{"formula": "the Σ9 (552)/(-1-12)[1-10] asymmetric tilt grain boundary in CsCl-type IrAl", "xc": "r2SCAN", "largest cavity radius, center to nearest nucleus [Å]": 2.15}
{"formula": "symmetric Σ57 (774) tilt boundary about [1-10] in bcc-Mo", "xc": "r2SCAN", "largest cavity radius, center to nearest nucleus [Å]": 2.14}
{"formula": "Σ43 (335)[1-10] symmetric tilt grain boundary in bcc Ta", "xc": "r2SCAN", "remark": "a lower structure may exist; may depend on the cell's size", "largest cavity radius, center to nearest nucleus [Å]": 2.12}
{"formula": "a fault with a vector of about [0.44 -0.38 0.5], which began as the Ni-rich antiphase boundary on (2 1 0) with displacement vector 1/2[1 -1 1] in CsCl-type NiAl", "xc": "r2SCAN", "remark": "it slid to another displacement vector as it relaxed", "radius of the largest sphere containing no nuclei [Å]": 1.65}
{"formula": "the Σ3 (44-5)/(-2-27)[1-10] asymmetric tilt grain boundary in bcc W", "xc": "r2SCAN", "largest cavity radius, center to nearest nucleus [Å]": 2.12}
{"formula": "the Σ65 (810)[001] symmetric tilt grain boundary in fcc Cu", "xc": "r2SCAN", "remark": "a lower structure may exist; may depend on the cell's size", "largest cavity radius, center to nearest nucleus [Å]": 2.05}
{"formula": "Σ9 (221)[1-10] symmetric tilt boundary in fcc Au", "xc": "r2SCAN", "largest cavity radius, center to nearest nucleus [Å]": 2.25}
{"formula": "Σ9 (221)[1-10] symmetric tilt grain boundary in CsCl-type RuAl", "xc": "r2SCAN", "largest cavity radius, center to nearest nucleus [Å]": 2.03}
{"formula": "the Σ51 (551)[1-10] symmetric tilt grain boundary in fluorite CoSi2", "xc": "r2SCAN", "remark": "may include another fault beside the boundary; a lower structure may exist; may depend on the cell's size", "largest cavity radius, center to nearest nucleus [Å]": 2.39}
{"formula": "the Σ5 (110)/(7-10)[001] asymmetric tilt grain boundary in fcc Al", "xc": "r2SCAN", "largest cavity radius, center to nearest nucleus [Å]": 2.32}
{"formula": "[1-210] symmetric tilt grain boundary with (30-35) boundary plane in hcp Ru", "xc": "r2SCAN", "largest cavity radius, center to nearest nucleus [Å]": 1.98}
{"formula": "Σ27 (552)[1-10] symmetric tilt grain boundary in bcc Nb", "xc": "r2SCAN", "largest cavity radius, center to nearest nucleus [Å]": 2.19}